DFT results

We ran DFT (LDA) on the (11-20) Al4As5Ga surface [R3m] (4.1 Å film) and found that its ionization potential is 5.63 eV.